Calculated properties

Compound & Symmetry & Theory & Electron band mass [m₀] \\
\hline
AuPbAg2Cl6 & P-1 & r2SCAN+rVV10 & 8.80 \\
C11H7BF9N3 & P21 & r2SCAN+rVV10 & 24.00 \\